(0001) surface of InN, hydrogen-terminated away from the reaction site, reaction SiH3* + H* → SiH4(g) (recombinative desorption) at two neighbouring top atoms (In-SiH3 and In-H), H-covered to 0.75 monolayer, 1.30 nm² periodic surface cell
functional: HSE06-D3(BJ)//r2SCAN+rVV10
remark: not checked against measurements; its electronic state is in doubt
pre-desorption reaction energy (to adsorbed products): 0.83 eV
product desorption energy: 0.58 eV

amorphous organosilicate dielectric (SiCOH) containing one -CH3 group per silicon atom (simulated as Si22C22O33H66), reaction Si-O + CH3OH → Si-OCH3 + H-O of one molecule with one Si-O bond, arithmetic mean across 3 typical bonds
functional: r2SCAN on r2SCAN+rVV10 geometries
remark: the same calculation in r2SCAN+rVV10 missed its lab check on reaction energies; the glass is a bond-switching model
product-state energy with the free molecule plus empty glass as the zero of energy (negative = more stable): 0.46 eV

decomposition of PF3* into PF2* and F* over the Mo/Si-terminated (110) facet of MoSi2 in its tetragonal phase
functional: rev-vdW-DF2
remark: not checked against measurements
energy of reaction with all species adsorbed separately: 0.25 eV

surface step cyclo-CCCH2CHCHCHCHCH* → cyclo-CCCH2CCHCHCHCH* + H* on θ-CuAl2(101) (Al/Cu termination)
functional: r2SCAN+rVV10//rev-vdW-DF2
remark: not checked against measurements
energy of reaction with all species adsorbed separately: 0.75 eV

the reaction CHCHCHC* + O* → CCHCHC* + OH* on Pt(111)
functional: RPBE//rev-vdW-DF2
remark: not checked against measurements
energy of reaction with all species adsorbed separately: 0.00 eV

amorphous-phase SrTiO3, reaction Ti-O + H2 → Ti-H + H-O of one molecule with one Ti-O bond, at a representative 1.74 Å Ti–O bond, attacked Ti coordinated by 5 O, leaving O by 1 Ti and 3 Sr at 111°, 127° and 142° to the bond
functional: rev-vdW-DF2 on r2SCAN+rVV10 geometries
remark: the same calculation in r2SCAN+rVV10 missed its lab check on reaction energies; a learned potential made the glass; other bonds change too; the search is unsure in glasses with a metal; reducing the cations instead may be far more favourable; the attacked bond doesn't fully break
product-state energy with the free molecule plus empty glass as the zero of energy (negative = more stable): 0.86 eV

Ir(cyclo[CCH2CH2CHCHCH2CH2CH])(EtCp)* → Ir(EtCp)* + cyclo[CCH2CH2CHCHCH2CH2CH]* on Ir(100)
functional: rev-vdW-DF2
remark: this method puts whole depositions too far uphill; an adsorbate's ring lies on the surface, and has nearly left its metal
energy of reaction with all species adsorbed separately: -0.21 eV

silicon (100)-(2×1) with a single chlorine on each dimer atom, etch step F(g) → F (on its neighbour Si), with the surface's Si-Si (the named bond) parted (the first reaction of F• near the Si-Si dimer bond of (*Si)2(*SiCl)SiCl), lateral cell area of 1.18 nm²
functional: HSE06-D3(BJ)//r2SCAN+rVV10
remark: not checked against measurements
ΔE_rxn (separated reactants → product): -3.57 eV